compound, symmetry, system, functional, remark, result, lab value
YPd, No. 63, "(100) top surface, current in that plane and perpendicular to [001], single crystal with fully diffuse surfaces", r2SCAN + a Boltzmann size-effect model, not checked against measurements; its bulk resistivity comes from a calculation that missed its lab check, square-wire resistivity at 295 K (5 nm wide) 87.3 μΩ cm; square-wire resistivity at 295 K (10 nm wide) 55.6 μΩ cm; square-wire resistivity at 295 K (20 nm wide) 40.1 μΩ cm, -
a-Ga-Zn-O (cation ratio Ga:Zn = 5:1), -, "O atom (bonded to 2 Ga and 1 Zn; 2.71 Å from the defect) at interstitial H (charge -1; as H on metal; nearest metals Ga at 1.5 Å, Ga at 1.8 Å, Ga at 3.0 Å, Ga at 3.1 Å and Ga at 3.2 Å)", r²SCAN, "not checked against measurements; a learned potential made the glass; usually not the lowest form at this charge; without the cell's charged background, about 0.2 eV higher per unit of positive charge; with the core hole its sign may differ", initial-state O 1s binding-energy shift (relative to its element's mean in the defect-free film) -0.19 eV; initial-state O 1s binding-energy shift (relative to the same atom without the defect) -0.09 eV, -
low-density non-crystalline InGaZnO4 (mass density 4.75 g/cm³), -, "O atom (bonded to 1 In, 1 Ga and 2 Zn; 3.84 Å from the defect) at interstitial H (charge +1; as a hydroxyl; nearest metals Ga at 2.5 Å, In at 2.8 Å, In at 2.9 Å, In at 3.0 Å and In at 3.0 Å)", r²SCAN, "such values missed their lab check; a learned potential made the glass; includes a lasting rearrangement of the glass; the sign means little, as η is near 1", quadrupole coupling C_Q of ¹⁷O 2.46 MHz; field-gradient asymmetry η 0.96, -
Ir, No. 225, "(354) slab, unreconstructed, vicinal to (111)", RPBE on rescaled PBEsol geometries, not checked against measurements, work function 5.20 eV, "Ir (phase not stated): work function 5.4 eV (Richardson work function, thermionic emission)"
ordered Hf0.5Zr0.5O2, No. 7, "defect pair of a substitutional F impurity at the O site and a substitutional Si impurity at the Hf site, polar orthorhombic phase, Hf and Zr in alternate (001) planes, charge -1, on the O site with 2 Hf at 2.13 to 2.25 Å and 2 Zr at 2.13 to 2.26 Å", r²SCAN, -, Bader charge of O (one atom 2.0 Å from the defect's centre) -1.48 e; Bader charge of O (one atom 2.3 Å from the defect's centre) -1.29 e; Bader charge of Zr (one atom 2.4 Å from the defect's centre) 2.66 e; Bader charge of Zr (one atom 2.7 Å from the defect's centre) 2.68 e; Bader charge of Hf (one atom 2.7 Å from the defect's centre) 2.66 e; Bader charge of O (one atom 2.8 Å from the defect's centre) -1.27 e, -
bare RuAl(110), -, "Cl atom (in Cl3Nb; bonded to Nb; Cl-Nb 2.31 Å) of reacted NbCl5 (split into Cl3Nb (on Al and Ru) and 2 × Cl (on Al and Ru)), coverage 1.00 per nm²", r2SCAN ΔSCF on r2SCAN+rVV10 geometries, not checked against measurements; other products may be lower, "core-level Cl 2p3/2 binding-energy shift (relative to Cl bonded to Nb in gaseous NbCl5, the mean over its unlike such atoms, after adding the adsorbate-free surface's work function) -2.79 eV; initial-state part of the Cl 2p3/2 shift (relative to Cl bonded to Nb in gaseous NbCl5, the mean over its unlike such atoms, after adding the adsorbate-free surface's work function) -0.87 eV; final-state (screening) part of the Cl 2p3/2 shift (relative to Cl bonded to Nb in gaseous NbCl5, the mean over its unlike such atoms, after adding the adsorbate-free surface's work function) -1.92 eV", -
dissociation of adsorbed Al(C2H5)2I into Al(C2H5)2* and I* on Al-terminated Al3Ta(110), -, -, harmonic transition-state theory on RPBE//rev-vdW-DF2, -, "log10 of the forward rate constant in s⁻¹ (200 °C) 9.4; log10 of the forward rate constant in s⁻¹ (300 °C) 9.9; log10 of the forward rate constant in s⁻¹ (400 °C) 10.2; log10 of the backward rate constant in s⁻¹ (300 °C, per site at unit coverages) 9.5; log10 of the reaction probability per collision from the gas (300 °C) -3.9", -
Mn at the Σ3 (111)[1-10] symmetric tilt grain boundary (coherent twin) in fcc Cu, -, 1.51 solute atoms per nm², r²SCAN, this method missed its lab check; the solute's site lies off the boundary plane, segregation energy from its most stable site in bulk Cu (negative if bound) (most stable site) 0.02 eV, -
amorphous In-Ga-Zn-O (In:Ga:Zn = 2:1:1), -, "O atom (neighbours Ga at 1.91 Å (which has 4 O), Ga at 1.94 Å (4 O), Zn at 2.16 Å (4 O), In at 2.31 Å (5 O)), defect-free, quenched sample 1, 1 eV broadening, energy scale calibrated to ZnO's measured peak", LAK with a full core hole on r2SCAN geometries, not checked against measurements; a learned potential made the glass, peak cross-section of the O K-edge absorption (1st of 3 peaks) 0.99 Mb; peak cross-section of the O K-edge absorption (2nd of 3 peaks) 0.85 Mb; peak cross-section of the O K-edge absorption (3rd of 3 peaks) 0.90 Mb, -
dissociative electron capture by gaseous ReOF3 to give ReF3 + O⁻, -, -, PBE0-D3(BJ)//ωB97X-D3(BJ), not checked against measurements, thermochemical threshold energy at 0 K 4.78 eV, -
a-Ga-Zn-O (cation ratio Ga:Zn = 1:5), -, "O atom (bonded to 4 Zn; 2.83 Å from the defect) at an O vacancy (charge +2; the missing O was bonded to 4 Zn; nearest metals Zn at 1.9 Å, Zn at 2.4 Å, Zn at 2.7 Å, Zn at 2.8 Å and Ga at 3.1 Å)", r²SCAN, such values missed their lab check; a learned potential made the glass; includes a lasting rearrangement of the glass, quadrupole coupling C_Q of ¹⁷O 4.39 MHz; field-gradient asymmetry η 0.12, -
gas-phase reaction SiCl3OC(CH3)(CHC(CH3)(O)) → SiCl3OC(CH3)(CHC(CH2)(O)) + H, -, -, RPBE//PBE0-D3(BJ), not checked against measurements, reaction enthalpy at 298 K 351.7 kJ/mol, -
mono-Cl-terminated Si(100)-(2×1) (one Cl bonded to each dimer atom), -, "etch step (*Si)2(*SiCl)Si• + CH3Cl(g) → (*Si)2(*SiCl)SiCl + CH3(g) (the dangling bond taking Cl from CH3Cl), 1.18 nm² cell", RPBE//r2SCAN+rVV10, not checked against measurements, "adsorption energy before reaction (negative if bound) 0.09 eV; reaction energy (from the separated reactants to the separated products) -0.13 eV; reaction energy (from the separated reactants to the adsorbed products, before desorption) -0.08 eV; desorption energy of the gaseous product -0.05 eV", -
gaseous triethoxoaluminium (Al(OEt)3), -, "Al atom (bonded to 3 O), isolated molecule", RPBE ΔSCF on r2SCAN+rVV10 geometries, "its lab check passed, but lacked some of these elements", core-level Al 2p3/2 binding-energy shift (relative to Al bonded to 3 Cl in gaseous AlCl3) -2.50 eV, -
the first intermediate in the aqueous cleavage of the Si-O bond of Si(OH)3-OSiF3 (a cluster model of SiO2) by water (helped by H3PO4), -, "3 further explicit waters, etchant at 1 mol/L, associative path; at this point: adduct", B3LYP-D4/C-PCM, -, Si-O distance (bond to the leaving group) 1.729 Å, -
OH* → H* + O* on Co/Si-terminated CoSi(100), -, -, optB88-vdW//rev-vdW-DF2, the same calculation in rev-vdW-DF2 missed its lab check, activation barrier from the adsorbed reactant 1.20 eV, -
wurtzite AlN, P63mc, "C on N's site next to Si on Al's site, charge 0, atom: Al with 3 N at 1.90 to 1.91 Å and 1 C at 1.93 Å, 1.9 Å from the defect", PBEsol ΔSCF on r2SCAN geometries, "such values missed their lab check, which had only other elements", core-level Al 2p binding-energy shift (relative to the perfect crystal) -0.56 eV, -
isolated neutral H–Pb atom pair, -, "lowest electronic state found, relative to the separate atoms", scalar-relativistic ωB97M-V, "not checked against measurements; lacks spin-orbit coupling, which matters here", interaction energy (1 Å apart) 11.04 eV; interaction energy (1.1 Å apart) 6.037 eV; interaction energy (1.2 Å apart) 2.748 eV; interaction energy (1.3 Å apart) 0.598 eV; interaction energy (1.4 Å apart) -0.786 eV; interaction energy (1.5 Å apart) -1.650 eV, -
gaseous ZrCl3(NHtBu), -, name: (tert-butylamido)trichlorozirconium, binary-encounter-Bethe (BEB) theory on Hartree-Fock orbitals with an ωB97M-V threshold, not checked against measurements; Hartree-Fock's electronic state may differ from DFT's, "electron-impact ionization rate coefficient (Maxwellian electrons, kT = 2 eV) 3.6e-16 m³/s; electron-impact ionization rate coefficient (Maxwellian electrons, kT = 3 eV) 3.6e-15 m³/s; electron-impact ionization rate coefficient (Maxwellian electrons, kT = 5 eV) 2.7e-14 m³/s; electron-impact ionization rate coefficient (Maxwellian electrons, kT = 10 eV) 1.6e-13 m³/s", -
gaseous pyrrolidine, -, -, ωB97M-V//ωB97X-D3(BJ), -, N 2p share of the orbital emptied by vertical ionization 71 %; C 2p share of the orbital emptied by vertical ionization 14 %; H 1s share of the orbital emptied by vertical ionization 6 %; N 2s share of the orbital emptied by vertical ionization 5 %; root-mean-square radius of the orbital emptied by vertical ionization 1.4 Å, -
gas-phase ion-pair formation e⁻ + CH2C≡CH → CH2C⁺ + CH⁻ + e⁻, -, parent molecule: propargyl radical, PBE0-D3(BJ)//ωB97X-D3(BJ), not checked against measurements, thermochemical threshold energy at 0 K 16.91 eV, -
bixbyite In2O3, -, "substitutional Mo impurity at the In site, on the In site with 6 O neighbours at a mean 2.19 Å, net spin 1 μB at charge +2 and 2 μB at charge +1, in a metastable form at charge +2", HSE06, such energies were too low in their lab check, vertical photoionization energy (electron release from charge +1) 1.33 eV, -
Sn interstitial in carbon-doped oxide (SiCOH) with CH3:Si = 2:3, -, "charge +1, Fermi level at mid-gap, mean over cells' lowest sites", HSE06 on r2SCAN geometries, not checked against measurements; the glass is a bond-switching model, solution energy (against a free Sn atom) -0.65 eV, -
Mo, No. 229, "isolated 0.67 nm thick (110) slab, 3 atomic layers, with 7.1 H atoms/nm² adsorbed in an ordered layer on the top face, 300 K, current along [1-1-1]", RPBE on rescaled r2SCAN geometries, not checked against measurements, ballistic conductance per width 11.8 G₀/nm; ballistic conductance per cross-sectional area 1.35 ×10¹⁵ S/m²; ratio to the bulk's ballistic conductance per area 1.11; ratio to the bulk's conductivity (at the same constant relaxation time) 0.728; ratio to the clean film's ballistic conductance (along the same crystal direction) 0.860, -